First-principles data

Q: What does scalar-relativistic r2SCAN give for an isolated pair of neutral Br and Zr atoms (lowest electronic state found)?
A: The ε_HOMO(R = 1.3 Å) is -3.16 eV, the ε_HOMO(R = 1.4 Å) is -3.36 eV, the ε_HOMO(R = 1.5 Å) is -3.48 eV, the ε_HOMO(R = 1.6 Å) is -3.34 eV, the ε_HOMO(R = 1.8 Å) is -3.35 eV and the ε_HOMO(R = 2 Å) is -3.52 eV.

Q: What does scalar-relativistic r2SCAN give for a neutral He atom interacting with a neutral Be atom in vacuum (lowest of the calculated electronic states)?
A: The ε_HOMO(R = 0.6 Å) is -3.97 eV, the ε_HOMO(R = 0.7 Å) is -3.87 eV, the ε_HOMO(R = 0.8 Å) is -3.77 eV, the ε_HOMO(R = 0.9 Å) is -3.69 eV, the ε_HOMO(R = 1 Å) is -4.24 eV and the ε_HOMO(R = 1.1 Å) is -4.25 eV.

Q: What does scalar-relativistic r2SCAN give for a neutral Cl atom interacting with a neutral Cr atom in vacuum (lowest of the calculated electronic states)?
A: The ε_HOMO(R = 1.1 Å) is -4.50 eV, the ε_HOMO(R = 1.2 Å) is -4.20 eV, the ε_HOMO(R = 1.3 Å) is -4.12 eV, the ε_HOMO(R = 1.4 Å) is -4.11 eV, the ε_HOMO(R = 1.5 Å) is -4.18 eV and the ε_HOMO(R = 1.6 Å) is -4.30 eV.

Task: estimate the scalar-relativistic r2SCAN result for a neutral V atom interacting with a neutral Ag atom in vacuum (lowest of the calculated electronic states).
Answer: ε_HOMO(R = 1.2 Å) -4.06 eV, ε_HOMO(R = 1.3 Å) -3.93 eV, ε_HOMO(R = 1.4 Å) -3.68 eV, ε_HOMO(R = 1.5 Å) -3.79 eV, ε_HOMO(R = 1.6 Å) -3.75 eV and ε_HOMO(R = 1.8 Å) -3.63 eV